Calculated properties

- lithium tantalum niobium oxide Li2TaNbO6 (Fm-3m): LAK (remark: doubtful) hole effective mass (harmonic mean over directions) 1.674 m0